1. Cu2CdSnS2Te2 [Fmm2]: DFT (r2SCAN) calculated density 5.523 g/cm^3, mean distance to the closest neighbouring atom 2.451 angstrom, unit-cell parameter a 8.354 angstrom, b 8.376 angstrom, lattice parameter c 11.65 angstrom, mean separation ⟨d⟩ between sulfur and its 4 closest neighbors 2.441 angstrom